DFT results

compound  symmetry  theory  density of states within about 0.4 eV of the Fermi energy [states/eV per atom]
cubic Mg<sub>2</sub>YAg  F-43m  DFT (LDA)  0.635